Simulation summary

With PBEsol, we obtain for cubic HfC12 (space group Fm-3m, No. 225) a formation energy of 2.1 eV/atom.
With PET-OMat-S (machine-learned potential), we obtain for hexagonal Ni3Cu3Mo2 (space group P-6m2, No. 187) a lowest optical phonon at the zone centre (negative if imaginary) of 73.27 cm⁻¹.
Calculations on orthorhombic HgLi2GeS2Se2 (space group Fmm2, No. 42) with CHGNet 0.3.0 (machine-learned potential) yield a volume of 24 Å³/atom.
With WC, we obtain for monoclinic Al2InAs3 (space group Cm, No. 8) (Cm order) a calculated band gap of 1.0 eV.